Calculated properties

At the LC-ωPBE+SOC level, Al7P2As2Sb3 in I-4m2, #119 shows a theoretical smallest direct gap of 5.528 eV.
According to DFT (r2SCAN), In2Te5 in I4/m (-3% biaxial strain in the (001) plane) has a lattice constant a of 8.007 Å, a lattice constant c of 7.492 Å, a density of 6.000 g/cm³, a mean distance to the nearest neighbour of 2.859 Å, a shortest distance from In to its first shell of neighbours of 2.831 Å and a longest distance from In to its first shell of neighbours of 2.831 Å.
At the r2SCAN+rVV10 level, Fe2Co4AlGaC2 in I4/mmm shows a density of states within about 0.4 eV of the Fermi level of 0.566 states/eV per atom, a spin polarisation near the Fermi level of -33.22 % and a largest spin moment on one atom of 2.128 μB.
At the DFT (r2SCAN) level, Ag3AsSe4 in P-43m, #215 ((111) in-plane biaxial strain of -2.4%) (remark: without LO-TO splitting) shows a top optical phonon of 240 cm⁻¹.
At the hybrid DFT (HSE06) level, IrRh in P-6m2 shows a theoretical band gap of 0.00 eV.
At the rVV10 level, Al2Au2Se3S in Pm, #6 shows a hole mass (harmonic mean over directions) of 0.340 m_e, a shear modulus (Hill average) of 14.26 GPa, a Young's modulus (Hill average) of 36.13 GPa, a highest zone-centre vibration of the computed cell of 438.2 cm⁻¹, an energy of mixing from AuAlS2 and AuAlSe2 in the Pccm structure of 1.133 meV/atom and a Poisson's ratio (Hill average) of 0.267.
At the MGGAC level, Pb3Zn2Te5 in I-4m2, #119 (with the lattice vectors of Zn2Hg3Te5) shows a theoretical band gap of 0.31 eV.
According to DFT (LDA), Ba2ZrPdO6 in Fm-3m has a volume of 13.1 Å³ per atom.
At the DFT (r2SCAN) level, Bi7SbO12 in P1, #1 shows a mean electronic relative permittivity of 5.090 and a long-wavelength refractive index (mean over directions) of 2.256.
According to HSEsol, ZrTiNb2N4 in Pmmm has a theoretical band gap of 0.00 eV.
According to DFT (PBEsol), CdZn5Se2Te4 in P3m1 has a mean electron mass of 0.09 electron masses.
At the DFT (PBEsol) level, B19 MoRh in Pmma shows an energy of formation of -0.22 eV per atom.
At the PET-OMat-S (machine-learned potential) level, NiRhHf2 in P4/mmm, #123 shows an energy of formation of -0.63 eV per atom.
At the DFT (PBEsol) level, MoTa2Ti in P4/mmm, #123 shows a theoretical band gap of 0.00 eV.
According to r2SCAN+D4, Mg6SSe5 in C2/m, #12 (remark: doubtful) has a mean electron mass of 0.31 electron masses.
According to optPBE-vdW, Cu2Sc2STe3 in C2 (+1% biaxial strain in the (100) plane) has a volume of 24.2 Å³ per atom.
According to hybrid DFT (HSE06), SnAl2SrO6 in R3, #146 has an energy of formation of -2.58 eV per atom.
According to GFN1-xTB (tight binding), Si3GeSn2 in I-4m2, #119 ((001) in-plane biaxial strain of +3%) has an energy relative to the unstrained cell of 11.30 meV/atom and a mean in-plane stress, positive in tension of 2.257 GPa.
According to PET-OMat-S (machine-learned potential), PtY2Te in R3m, #160 has a shear modulus (Hill average) of 29.36 GPa, a Young's modulus (Hill average) of 76.35 GPa, an elastic constant C11 of 93.27 GPa, an elastic constant C12 of 40.85 GPa, an elastic constant C13 of 50.79 GPa and an elastic constant C33 of 105.6 GPa.
At the AM05+SOC level, Zr3VO in Pm-3m shows a density of states within about 0.2 eV of the Fermi level of 0.876 states/eV per atom.
According to DFT (LDA), GaZnMo4C2 in P-6m2, #187 has an energy of formation of -0.15 eV per atom.
According to HISS, NiPt4Co in P4/mmm, #123 has a net moment of 0.76 μB per atom.
At the hybrid DFT (HSE06) level, IrNb8 in I4/mmm, #139 shows an energy of formation of -0.23 eV per atom.
At the DFT (r2SCAN) level, Cu2Nb in I4/mmm, #139 (with the lattice vectors of NbPt2) shows a density of states within about 0.2 eV of the Fermi level of 0.994 states/eV per atom and a mean Fermi velocity of 2.896 10⁵ m/s.